DFT (LDA) predicts that TaNb2C3 (Immm) (on the lattice of TaNb2N3) has a density of states within about 0.2 eV of the Fermi energy of 0.323 states/eV per atom.

DFT (PBE) predicts that cubic perovskite AlYO₃ has a hole eff. mass (directional harmonic avg.) of 0.755 m0.

DFT (r2SCAN) gives BaGaGeH (P3m1) (+4.5% biaxial strain in the (11-20) plane) a lowest Γ-point phonon frequency excluding acoustic modes (imaginary reported as negative) of 82.02 cm-1.

Tersoff (force field) gives SiGe (Imm2) (-1.5% biaxial strain in the (100) plane) an E_strain of 5.942 meV per atom and an avg. in-plane stress (+ = tension) of -3.033 GPa.

SevenNet-l3i5 (machine-learned potential) gives ZrPbCO (P3m1) (remark: doubtful: it includes the strain energy of another functional's geometry) an E_form of -0.70 eV atom⁻¹.

PET-OMat-S (machine-learned potential) gives W3Nb4 (R3m) a single-crystal elastic constant C11 of 251.9 GPa, a single-crystal elastic constant C12 of 190.1 GPa, a single-crystal elastic constant C13 of 158.4 GPa, a single-crystal elastic constant C33 of 288.8 GPa and a single-crystal elastic constant C44 of -54.44 GPa.

MACE-MPA-0 (machine-learned potential) predicts that Ti2MoN3 (Immm) has a mean atomic volume of 9.7 Å³ per atom.

MACE-MPA-0 (machine-learned potential) gives TaHf₅CN₅ (P3m1) (8 GPa) a mean atomic volume of 11.3 Å³ per atom.